First-principles data

Formula  System  Functional  Remark  Result
SiHMe3 adsorbed on a free monolayer of WSe2  not dissociated, surface concentration 0.66E14 cm-2  HSE06-D3//r²SCAN+rVV10  not checked against measurements  E_slab+ads − E_slab − E_ads,free -0.57 eV
adsorbed C₂H₆ on Si(111):H with every surface Si site bearing one H  not dissociated, surface concentration 0.87E14 cm-2  HSE06-D3//r²SCAN+rVV10  not checked against measurements  E_slab+ads − E_slab − E_ads,free -0.20 eV
SiMe3(NMe2) adsorbed on α-cristobalite SiO2(101) with 4.9 Si-CH3 per nm²  not dissociated, surface concentration 0.61E14 cm-2  r²SCAN+rVV10  not checked against measurements  E_slab+ads − E_slab − E_ads,free -0.44 eV
SiBr₄/β-Si₃N₄(0001) with 6.0 NH₂ and 6.0 NH per nm²  not dissociated, surface concentration 0.67E14 cm-2  HSE06-D3//r²SCAN+rVV10  not checked against measurements  E_slab+ads − E_slab − E_ads,free -0.56 eV
BCl₃ adsorbed on B-precovered Mo(321) with 23.4 B atoms per nm²  cell cross-section 1.11 nm^2  rev-vdW-DF2  this method missed its lab check on clean surfaces; the surface itself rearranges; the layer rearranges into a lower form than its reference; an adsorbed state may be short-lived; the layer has a lower arrangement that the search missed  chemisorption or physisorption energy (negative if bound) -0.94 eV; change in adsorption energy relative to the clean surface (positive = weaker binding) 1.42 eV
N adatom on a bare Cu₂O(111) slab  coverage of 0.81 nm⁻²  RPBE-D3//r²SCAN+rVV10  not checked against measurements; distant slab atoms move, so it may depend on the cell's size; the surface is metastable, as it has a lower form  E_slab+ads − E_slab − E_ads,free -2.59 eV; adsorption energy E_ads, with ½ E(N₂) as the adsorbate reference 2.47 eV
acetylacetone (enol) adsorbed on amorphous Al2O3 with 7.2 OH per nm²  not dissociated, surface concentration 0.90E14 cm-2  RPBE-D3//r²SCAN+rVV10  not checked against measurements; one small patch, and a learned potential made the glass; the surface is metastable, as it has a lower form  E_slab+ads − E_slab − E_ads,free -1.24 eV
CH₂F₂ adsorbed on the hydrogen-terminated Si₀.₅Ge₀.₅(100) surface with a (2×1) dimer reconstruction and a single H on each dimer atom  not dissociated, surface concentration 0.82E14 cm-2  ωB97M-V//r²SCAN+rVV10  not checked against measurements; one random arrangement of the alloy  E_slab+ads − E_slab − E_ads,free -0.25 eV
atomic Cl adsorbed on fluorinated monoclinic HfO2(001), with 7.6 bridging F per nm²  coverage of 0.95 nm⁻²  HSE06-D3//r²SCAN+rVV10  not checked against measurements; one of several forms of this termination; the surface is metastable, as it has a lower form  E_slab+ads − E_slab − E_ads,free -1.01 eV; adsorption energy E_ads, with ½ E(Cl₂) as the adsorbate reference 0.30 eV
GaN(0001) with OH on three of every four top Ga atoms and H₂O on the fourth, with adsorbed NH₂  not dissociated, surface concentration 0.95E14 cm-2  rev-vdW-DF2//r²SCAN+rVV10  not checked against measurements; the slab has an unscreened polarization field; the surface is metastable, as it has a lower form  E_slab+ads − E_slab − E_ads,free -0.38 eV
RuCp2 adsorbed on Ru(0001)  -  r²SCAN+rVV10//rev-vdW-DF2  the same calculation in rev-vdW-DF2 missed its lab check  chemisorption or physisorption energy (negative if bound) -1.46 eV; formation energy, ΔE_form, using solid Ru, CH₄ gas and H₂ gas as references 11.90 eV
atomic Cl adsorbed on bare anatase TiO2(101)  coverage of 0.86 nm⁻²  HSE06-D3//r²SCAN+rVV10  not checked against measurements  E_slab+ads − E_slab − E_ads,free -0.57 eV; adsorption energy E_ads, with ½ E(Cl₂) as the adsorbate reference 0.75 eV
AlMe3 adsorbed on amorphous Si2N2O with 1.7 NH2, 3.4 OH and 3.4 NH per nm²  coverage 0.85 per nm², intact  ωB97M-V//r²SCAN+rVV10  not checked against measurements; one small patch, and a learned potential made the glass; counts from the monomer, though the vapour can be largely dimers; the surface is metastable, as it has a lower form  E_slab+ads − E_slab − E_ads,free -1.38 eV
butanal adsorbed on W(110), with half a layer of O in threefold hollows (2×1)  not dissociated, surface concentration 0.88E14 cm-2  vdW-DF2  not checked against measurements  E_slab+ads − E_slab − E_ads,free -1.01 eV
TiCl₄ on hydroxylated wz-ZnO(10-10) (3.0 terminal OH, 3.0 bridging OH, 3.0 H₂O per nm²)  not dissociated, surface concentration 0.75E14 cm-2  RPBE-D3//r²SCAN+rVV10  not checked against measurements; partly dissociated, with a bond stretched by over 18%; a bond of the surface opens  E_slab+ads − E_slab − E_ads,free -1.67 eV
benzotriazole adsorbed on bare Ir(111)  not dissociated, surface concentration 0.98E14 cm-2  r²SCAN+rVV10  this method missed its lab check  E_slab+ads − E_slab − E_ads,free -2.33 eV
GaCl₃/Ge(100)-p(2×2), clean surface with buckled dimers  not dissociated, surface concentration 0.78E14 cm-2  ωB97M-V//r²SCAN+rVV10  the same calculation in r2SCAN+rVV10 missed its lab check; counts from the monomer, though the vapour can be largely dimers  E_slab+ads − E_slab − E_ads,free -2.36 eV
H2O adsorbed on GaAs(100)-(2×2), ending in As dimers with one H each  coverage 0.78 per nm², intact  RPBE-D3//r²SCAN+rVV10  not checked against measurements  E_slab+ads − E_slab − E_ads,free -0.27 eV
CF₄ adsorbed on 4H-SiC(0001) with monolayer H termination of the top Si atoms  not dissociated, surface concentration 1.02E14 cm-2  HSE06-D3//r²SCAN+rVV10  not checked against measurements  E_slab+ads − E_slab − E_ads,free -0.13 eV
H2 adsorbed on Al-terminated RuAl(100) precovered with 1.9 tmm per nm²  1.07 nm² cell, tmm: trimethylenemethane  r²SCAN+rVV10//rev-vdW-DF2  the same calculation in rev-vdW-DF2 missed its lab check on clean surfaces  chemisorption or physisorption energy (negative if bound) -0.06 eV; change in adsorption energy relative to the clean surface (positive = weaker binding) -0.02 eV
CH4 adsorbed on Al-terminated Al3Ti(110)  -  r²SCAN+rVV10//rev-vdW-DF2  the same calculation in rev-vdW-DF2 missed its lab check  chemisorption or physisorption energy (negative if bound) -0.13 eV
acetylacetone (enol) adsorbed on bare β-Ga2O3(010)  coverage 0.73 per nm², intact  r²SCAN+rVV10  the surface is metastable, as it has a lower form; at best metastable, as a reacted form is lower in r2SCAN+rVV10; a bond of the surface opens  E_slab+ads − E_slab − E_ads,free -2.29 eV
NH₂ on bare θ-TaN(0001) with an Ta outermost layer  not dissociated, surface concentration 1.12E14 cm-2  vdW-DF2  the same calculation in r2SCAN+rVV10 missed its lab check; the surface is metastable, as it has a lower form; at best metastable, as a reacted form is lower in r2SCAN+rVV10  E_slab+ads − E_slab − E_ads,free -3.84 eV
SiCl₃OCH(CH₃)₂(ads) on the mixed Si–Ti termination of C54-TiSi₂(131) (unit cell edges a < b < c)  -  optB88-vdW//rev-vdW-DF2  the same calculation in rev-vdW-DF2 missed its lab check  chemisorption or physisorption energy (negative if bound) -1.34 eV; formation energy with respect to gaseous CH₄, H₂O, SiH₄, HCl and H₂ -2.77 eV